DFT results

Within r2SCAN+U and HSE06, huntite-type ErFe3(BO3)4 [R32] (remark: signs depend on the cell's orientation) is found to have an e11 of -0.79 C m⁻² and an e14 of 0.32 C m⁻².
Within r2SCAN, half-Heusler ZrNiSn (remark: signs depend on the cell's orientation) is found to have an e14 of -0.09 C m⁻².
CuNiV4O12 [C2] was studied in r2SCAN+U and HSE06 (remark: signs depend on the cell's orientation), where its e14 equals -0.03 C m⁻², its e16 equals 0.00 C m⁻², its e21 equals -0.02 C m⁻², its e22 equals 0.09 C m⁻², its e23 equals 0.05 C m⁻² and its e25 equals -0.03 C m⁻².
Within r2SCAN+rVV10 and r2SCAN, CuAu-type CuInTe2 (remark: signs depend on the cell's orientation) is found to have an e15 of -0.05 C m⁻² and an e31 of -0.03 C m⁻².
Within r2SCAN, LaSiBO5 [P3_1] (remark: signs depend on the cell's orientation) is found to have an e11 of 0.26 C m⁻², an e14 of 0.05 C m⁻², an e15 of 0.07 C m⁻², an e22 of 0.00 C m⁻², an e31 of 0.40 C m⁻² and an e33 of -0.31 C m⁻².
Within r2SCAN, Ag3SnF7 [Cm] (remark: signs depend on the cell's orientation) is found to have an e11 of 0.16 C m⁻², an e12 of 0.35 C m⁻², an e13 of 0.00 C m⁻², an e15 of -0.15 C m⁻², an e24 of 0.39 C m⁻² and an e26 of -0.04 C m⁻².
LaZn2PN4 [I-42m] was studied in r2SCAN (remark: signs depend on the cell's orientation), where its e14 equals -0.25 C m⁻² and its e36 equals -0.67 C m⁻².
greenockite (CdS) was studied in r2SCAN+rVV10 and r2SCAN (remark: signs depend on the cell's orientation), where its e15 equals -0.22 C m⁻², its e31 equals -0.27 C m⁻² and its e33 equals 0.50 C m⁻². Experiment gives it a piezoelectric coefficient e15 of -0.21 C/m² (wurtzite, computed from measured d and elastic constants), a piezoelectric coefficient e31 of -0.24 C/m² (hexagonal, class 6mm) and a piezoelectric coefficient e33 of 0.44 C/m² (298 K).